Calculations on the gas-phase dissociative electron attachment e⁻ + AlMe(OEt) → AlMe + OEt⁻ with CCSD(T)//ωB97X-D3(BJ) (remark: not checked against measurements) yield a reaction threshold energy from thermochemistry at 0 K of 1.71 eV. Calculations on the reaction Mo(N(CH3)2)4(g) + 0.3429 CH3CH2I(g) + 4/5 H2(g) → Mo(s) + 24/7 HN(CH3)2(g) + 0.3429 CH2CHI(g) + 2/7 C2H6(g) + 4/7 HCN(g) with optB88-vdW//rev-vdW-DF2 (remark: this method missed its lab check, putting depositions too far uphill) yield an electronic reaction energy ΔEr of 0.14 eV, a Gibbs free energy change at 200 °C for gaseous reactants and products each at 1 bar of -1.73 eV, a Gibbs free energy change at 300 °C for gaseous reactants and products each at 1 bar of -2.13 eV and a Gibbs free energy change at 400 °C for gaseous reactants and products each at 1 bar of -2.52 eV. Calculations on the reaction Si2H6(g) + H* → SiH3* + SiH4(g) (exchange with a surface group; the molecule's Si atom gives one of its own H atoms to the leaving group, and takes the surface's) at a surface Si atom that is rebonded to a step on Si(001)-(2×1):H with rebonded SB steps (4.73 nm² cell) with ωB97M-V//r²SCAN+rVV10 (remark: not checked against measurements) yield a precursor-state adsorption energy before reaction (negative = bound) of -0.53 eV, a reaction energy from separated reactants to separated products of -0.32 eV, a reaction energy ΔE, separated reactants → adsorbed products (before desorption) of -0.60 eV and an energy needed to release the adsorbed product into the gas phase of 0.28 eV. With PBEsol on r²SCAN geometries, we obtain for an extra Li atom in hydrogenated amorphous silicon carbonitride (SiCN:H) with 39% H (charge +1, Fermi level at mid-gap, mean over cells' lowest sites) (remark: not checked against measurements; the glass is a bond-switching model; the glass settled further in some cells) a formation energy in the Li-rich limit (bulk Li reference) of -0.57 eV and a solution energy relative to an isolated Li atom of -2.25 eV. With transition-state theory with Eckart tunneling on PW6B95-D3(BJ)//ωB97X-D3(BJ), we obtain for the gas-phase insertion Pt(CH3)3Cp + SiH2 → Pt(SiH2CH3)(CH3)2Cp (remark: the same calculation in ωB97M-V missed its lab check on rates; may be far slower at low pressure) a log₁₀ of the rate coefficient in cm³ molecule⁻¹ s⁻¹ at 100 °C in the high-pressure limit of -14.0, a log₁₀ of the rate coefficient in cm³ molecule⁻¹ s⁻¹ at 200 °C in the high-pressure limit of -14.2, a log₁₀ of the rate coefficient in cm³ molecule⁻¹ s⁻¹ at 300 °C in the high-pressure limit of -14.3 and a log₁₀ of the rate coefficient in cm³ molecule⁻¹ s⁻¹ at 400 °C in the high-pressure limit of -14.3. Calculations on gas-phase negative ion formation via e⁻ + SiH(OH)3 → Si(OH)3⁻ + H with r²SCAN-D4//ωB97X-D3(BJ) (remark: not checked against measurements) yield a reaction threshold energy from thermochemistry at 0 K of 2.79 eV. Calculations on an O atom (bonded to 2 Ga and 1 Zn at 1.86 to 1.95 Å) in low-density non-crystalline InGaZnO4 (mass density 4.75 g/cm³) (defect-free, quenched sample 6) with LAK on r²SCAN geometries (remark: such values missed their lab check; a learned potential made the glass) yield a ¹⁷O quadrupolar coupling constant C_Q of 5.32 MHz. With r²SCAN+rVV10, we obtain for monoclinic P21/c Hf0.5Zr0.5O2 with uncompensated V_O on 1.56% of the O sites (clamped to the polar phase's (001) plane at +2% biaxial strain, in its own lowest orientation, one quasi-random Hf16Zr16O63 cell) a lattice parameter β of the monoclinic cell of 99.6 °, a cell volume per cation of 34.83 Å3 and a mean biaxial stress (tension positive) of 0.0 GPa. Calculations on a surface Ti atom (bonded to 5 O, and to Cl of the adsorbate; 1.4 Å below the adsorbate-free surface's top heavy atom; one of 3 alike) beside the adsorbed product of the step HfCl4 → HfCl3* + Cl* on clean rutile TiO2(110) surface (coverage 0.87 per nm²) with PBEsol ΔSCF on r²SCAN+rVV10 geometries (remark: its lab check passed, but had no case like this; the product may have lower forms; less sure, as electrons probably drifted into a level that the hole pulls down; less sure for a transition metal in a compound) yield a Ti 2p3/2 CLS relative to the substrate component of 0.11 eV. With r²SCAN, we obtain for Ar_i in titanium nitride (TiN) in Fm-3m, #225 (most stable site, Ar takes a site of N and pushes that atom out, Ar next to 6 N and 6 Ti, host N displaced off the lattice sites) a shortest argon-nitrogen distance of 2.31 Å, a shortest argon-titanium distance of 2.33 Å and a distance from Ar to the nearest ideal N lattice site (vacant) of 0.22 Å. With optB88-vdW//rev-vdW-DF2, we obtain for NH3* + Cl* → NH2* + HCl* on Si-terminated NbSi2(10-12) (remark: the same calculation in rev-vdW-DF2 missed its lab check) an E_act vs. separately adsorbed reactants of 1.33 eV. With r²SCAN+rVV10, we obtain for t-phase Hf0.5Zr0.5O2 (P42/nmc) with 6.25% Ca (cation-site basis) and 3.12% compensating O vacancies (O-site basis) (stress-free, one quasi-random Hf15Zr15Ca2O62 cell) (remark: the tetragonal cell is distorted, and is tetragonal only on average) a calculated density of 7.923 g/cm³ and an effective polar phonon wavenumber of 246 cm-1. With transition-state theory on r²SCAN+rVV10, we obtain for the reaction HfCl4 → HfCl3* + Cl* at a full inhibitor layer of iodoethane (bound by EtI → C2H5* + I*; 1.7 per nm²), less one molecule per cell, on amorphous HfO2 with 6.7 OH per nm² (1.19 nm² cell, gas at 10 Pa) (remark: not checked against measurements; one patch of a glass that a learned potential made; the product can fall back, so it assumes a further step that takes 1 s; with estimated vibrations) a common logarithm of the net per-site reaction rate in s⁻¹ at 150 °C, competition from other reactions ignored of -14.3, a common logarithm of the net per-site reaction rate in s⁻¹ at 250 °C, competition from other reactions ignored of -11.4 and a common logarithm of the net per-site reaction rate in s⁻¹ at 350 °C, competition from other reactions ignored of -9.5. Calculations on the gas-phase reaction Y(nacnac)3 → Y(nacnac)2 + nacnac (nacnac: N,N'-dimethyl-2,4-pentanediiminato) with PBE0-D3(BJ) (remark: not checked against measurements; the functionals disagree widely) yield a bond-breaking enthalpy at 298 K of 429.0 kJ mol⁻¹ and a ΔS_rxn at 298 K and 1 bar of 234 J/(mol K). With RPBE ΔSCF on r²SCAN+rVV10 geometries, we obtain for a Sc atom (bonded to 15 C) of gaseous tris(methylcyclopentadienyl)scandium (Sc(MeCp)3) (isolated molecule) (remark: its lab check passed, but lacked some of these elements; less sure for a transition metal in a compound) a core-level Sc 2p3/2 binding-energy shift (relative to Sc bonded to 15 C in gaseous ScCp3) of -0.35 eV. With RPBE//r²SCAN+rVV10, we obtain for the reaction O-SiHMe2* + H → O-SiHMe(CH2)* + H2 (hydrogen abstraction by a radical; following O-H* + SiH2Me2 → O-SiHMe2* + H2; the grafted Si is bonded to one O of the surface) on α-cristobalite SiO2(101) with a single-silanol density of 4.9 nm⁻² (1.63 nm² cell) (remark: not checked against measurements; no other adsorption site was searched) an energy of adsorption of the unreacted species (exothermic taken as negative) of 0.06 eV. With scalar-relativistic ωB97M-V, we obtain for the Kr + Lu system (two neutral atoms in free space) (lowest electronic state found, relative to the separate atoms) (remark: not checked against measurements) a potential energy of interaction with the atoms 1.4 Å apart of 45.10 eV, a potential energy of interaction with the atoms 1.5 Å apart of 31.45 eV, a potential energy of interaction with the atoms 1.6 Å apart of 22.08 eV, a potential energy of interaction with the atoms 1.8 Å apart of 11.00 eV, a potential energy of interaction with the atoms 2 Å apart of 5.554 eV and a potential energy of interaction with the atoms 2.2 Å apart of 2.873 eV. With ωB97M-V//ωB97X-D3(BJ), we obtain for the gas-phase ion-pair formation e⁻ + BMe2(NSi2H6) → BMe2⁺ + NSi2H6⁻ + e⁻ (remark: not checked against measurements) a reaction threshold energy from thermochemistry at 0 K of 8.71 eV. With HSE06//r²SCAN+rVV10, we obtain for a single adatom of Mo on a one-layer-thick WSe2 sheet (remark: the same calculation in r2SCAN+rVV10 missed its lab check on barriers) an Ed (hopping, easiest direction) of 0.028 eV. Calculations on an In atom (with a share of the trapped electrons; neighbours O at 2.07, 2.11, 2.20, 2.23 and 2.32 Å; nearest metal In at 2.76 Å; 2.04 Å from the defect) at an O vacancy (charge 0; the missing O was bonded to 3 In; nearest metals In at 1.8 Å, In at 2.0 Å, In at 2.6 Å, Ga at 3.4 Å and Ga at 4.0 Å) in a-In–Ga–Zn–O with cation ratio In:Ga:Zn = 1:2:1 with HSE06 on r²SCAN geometries (remark: such values missed their lab check, which had only other elements; a learned potential made the glass; includes a lasting rearrangement of the glass) yield a C_Q(¹¹⁵In) of 219 MHz and a η (EFG) of 0.68. Calculations on amorphous Si2N2O with one added Ru atom (charge +3, Fermi level at mid-gap, mean over cells' lowest sites) with PBEsol on r²SCAN geometries (remark: not checked against measurements; a learned potential made the glass; the guest binds to a flaw of the glass in some cells) yield a formation energy in the Ru-rich limit (bulk Ru reference) of 7.72 eV and a solution energy relative to an isolated Ru atom of -0.04 eV. With harmonic transition-state theory on r²SCAN+rVV10//rev-vdW-DF2, we obtain for bond scission in CH3O* yielding HCHO* + H* on hexagonal MoSi2(10-11) terminated by Si atoms (remark: the same calculation in rev-vdW-DF2 missed its lab check on barriers; the surface itself rearranges) a log10(k1/s⁻¹), forward step, T = 200 °C of -3.5, a log10(k1/s⁻¹), forward step, T = 300 °C of -0.7, a log10(k1/s⁻¹), forward step, T = 400 °C of 1.3 and a log10(k_rev/s⁻¹) at 300 °C, per site at unit coverages of -0.2. Calculations on ZrO2:Si in the polar orthorhombic phase at 6.25% cation substitution, the dopants filling adjacent (010) cation planes in turn (stress-free, Zr30Si2O64 cell, single domain, axis 1 the long one and 3 along the polarization as counted from fluorite) with GGA-PBEsol (remark: not checked against measurements) yield an elastic modulus C44 of 73 GPa, an elastic modulus C55 of 58 GPa and an elastic modulus C66 of 96 GPa. With PBE0-D3(BJ)//ωB97X-D3(BJ), we obtain for the gas-phase ion-pair formation e⁻ + WCl5(SMe) → WCl4(SMe)⁺ + Cl⁻ + e⁻ (remark: not checked against measurements) a reaction threshold energy from thermochemistry at 0 K of 6.55 eV.